## tetragonal LaInN$_{2}$ (P4/mmm), P = 3 GPa
DFT (PBEsol) results
density of states within about 0.2 eV of the Fermi level: 0.328 states/eV per atom
mean Fermi velocity: 3.090 10⁵ m/s

## cubic PtCuGa (F$\bar{4}$3m)
DFT (PBE) results
density of states within about 0.2 eV of the Fermi level: 0.404 states/eV per atom
mean Fermi velocity: 9.374 10⁵ m/s

## tetragonal VWGe$_{2}$Si$_{2}$ (P4/mmm)
DFT (PBEsol) results
density of states within about 0.2 eV of the Fermi level: 0.346 states/eV per atom

## tetragonal YInAl$_{2}$As$_{4}$ (P4/mmm)
RPBE results
density of states within about 0.2 eV of the Fermi level: 0.336 states/eV per atom

## rhombohedral AgZn (R$\bar{3}$m)
rSCAN results
density of states within about 0.2 eV of the Fermi level: 0.267 states/eV per atom

## tetragonal Nb$_{2}$Se$_{5}$ (I4/mmm), P = 1 GPa
DFT (PBE) results
density of states within about 0.2 eV of the Fermi level: 0.528 states/eV per atom

## hexagonal TaNbCN (P6$_{3}$mc), +1.6% (0001) biaxial strain, out-of-plane dimension fixed
LAK results
density of states within about 0.2 eV of the Fermi level: 0.273 states/eV per atom

## monoclinic ZrTaNbSi$_{6}$ (P2)
PW91 results
density of states within about 0.2 eV of the Fermi level: 0.226 states/eV per atom

## B2 CoFe (Pm$\bar{3}$m), P = 6 GPa
DFT (PBEsol) results
density of states within about 0.2 eV of the Fermi level: 0.741 states/eV per atom
spin polarisation near the Fermi level: -62.74 %
largest spin moment on one atom: 2.680 μB
experiment: CoFe (Pm-3m) at ambient pressure: ordered moment 2.9 μB (for Fe, ordered alloy, neutron diffraction and magnetometer)

## trigonal FeCoPt (P3m1)
DFT (PBE) results
density of states within about 0.2 eV of the Fermi level: 1.159 states/eV per atom
mean Fermi velocity: 2.752 10⁵ m/s
spin polarisation near the Fermi level: -65.40 %
largest spin moment on one atom: 2.703 μB

## L10 PdHg, +3% equibiaxial strain in (001)
DFT (PBE) results
density of states within about 0.2 eV of the Fermi level: 0.415 states/eV per atom
mean Fermi velocity: 7.358 10⁵ m/s
energy relative to the unstrained cell: 7.825 meV/atom
mean in-plane stress, positive in tension: 1.341 GPa

## NiAs-type CrSb, non-spin-polarized
DFT (PBE) results
density of states within about 0.2 eV of the Fermi level: 1.068 states/eV per atom

## monoclinic Ag$_{5}$CuSn$_{2}$ (Pm), +2.4% equibiaxial strain in (001)
r2SCAN+SOC results
density of states within about 0.2 eV of the Fermi level: 0.275 states/eV per atom

## 1T-TiTe$_{2}$
LAK results
density of states within about 0.2 eV of the Fermi level: 0.385 states/eV per atom
mean Fermi velocity: 4.474 10⁵ m/s

## Al3In (I4/mmm), +2% biaxial strain in the (001) plane
DFT-LDA results
density of states within about 0.2 eV of the Fermi level: 0.407 states/eV per atom
mean Fermi velocity: 13.55 10⁵ m/s

## orthorhombic La$_{2}$PdCuSi$_{4}$ (Amm2)
DFT (PBEsol) results
density of states within about 0.2 eV of the Fermi level: 0.445 states/eV per atom